Calculated properties

Crystal & Symmetry & Case & Method & Relative volume change [%] \\
\hline
GeBi$_{2}$Te$_{4}$ & No. 166 & at 8 GPa & rVV10 & -13.65 \\
AgCu3Ni2Sn2 & R3m & at 10 GPa & DFT (PBE) & -6.713 \\
Ba$_{2}$TaZrO$_{6}$ & No. 123 & at 7.5 GPa & DFT (PBEsol) & -3.817 \\
Cu$_{2}$In$_{5}$ & No. 139 & at 6 GPa & DFT (PBE) & -9.625 \\
BiNbO4 & I-4m2 & at 15 GPa & DFT (PBE) & -8.444 \\
In$_{3}$Ga$_{2}$P$_{3}$As$_{2}$ & No. 160 & at 4 GPa & DFT (PBEsol) & -5.181 \\
Y$_{2}$InN$_{3}$ & No. 164 & at 15 GPa & DFT (PBEsol) & -7.149 \\
berlinite (AlPO$_{4}$) & - & at 10 GPa & DFT (PBEsol) & -18.92 \\